According to rev-vdW-DF2, the band of the Si-O stretch of OH bonded to Hf and Si (one mode per cell) at the reacting site after the step O-H* + O-Hf(OMe)3* → (O)2Hf(OMe)2* + MeOH (earlier: Hf(OMe)4 monomer binds at O-H and loses OMe as MeOH) on amorphous SiO2 surface with 4.1 OH groups per nm² (cell area 1.5 nm²) (remark: not checked against measurements; one small patch, and a learned potential made the glass; the product may have lower forms) has an I_IR per cell (E ⊥ surface) of 35 km/mol.